First-principles data

| Compound | Symmetry | Functional | Result |
|---|---|---|---|
| Rb2Cd2TeSe2 | C2/m | r2SCAN+rVV10 | energy above hull 74 meV/atom; cohesive energy 2.70 eV/atom; density 4.66 g/cm³; formation energy with spin-orbit coupling -0.947 eV/atom |
| PaSeBr2 | #11 | r2SCAN+rVV10 | energy above hull 75 meV/atom; cohesive energy 4.73 eV/atom; density 5.68 g/cm³; formation energy with spin-orbit coupling -1.589 eV/atom |
| NaCoMnSe3 | P21/m | r²SCAN | energy above hull 55 meV/atom; cohesive energy 3.52 eV/atom; density 4.58 g/cm³ |
| ZnAsF5 | #15 | r²SCAN | energy above hull 96 meV/atom; cohesive energy 3.56 eV/atom; density 4.20 g/cm³ |